Calculated properties

Calculations on the initial uptake of tricarbonyl(trimethylenemethane)ruthenium after the inhibitor benzotriazole (100 Pa; a layer with a one-molecule gap in each cell wherever it stays) on clean Ru(0001) vs. amorphous SiO₂ with 4.1 OH/nm² (at 10 Pa precursor) with transition-state theory on optB88-vdW//r²SCAN+rVV10 (no better than guessing on published processes) (remark: r2SCAN+rVV10 missed its lab check on sticking probabilities; first steps on ideal surfaces, not a film's selectivity; one patch of a glass that a learned potential made; the reference surface relaxed to a lower form; the slab has a lower form; this approach missed its lab check on selectivity; uptake on Ru(0001) may be too high; uptake on SiO2 may be too low) yield a log10(R_Ru(0001)/R_SiO₂) for uptake at 150 °C of 4.6 and a log10(R_Ru(0001)/R_SiO₂) for uptake at 250 °C of 11.0.